Calculated properties

- Al7AsSb6 in R3m, no. 160: PET-MAD-S 1.6 (machine-learned potential) elastic modulus C44 25.12 GPa, ν (Hill average) 0.274, estimated Vickers hardness (empirical correlation) 4.240 GPa, longitudinal wave velocity of the polycrystalline aggregate 4.676 km s⁻¹, polycrystalline transverse sound velocity 2.608 km s⁻¹, θD from elastic constants 282.8 K
- CsLiCdO2 in P3m1: MACE-MPA-0 (machine-learned potential) elastic modulus C44 23.19 GPa, ν (Hill average) 0.294, longitudinal wave velocity of the polycrystalline aggregate 3.974 km s⁻¹, polycrystalline transverse sound velocity 2.147 km s⁻¹, θD from elastic constants 274.8 K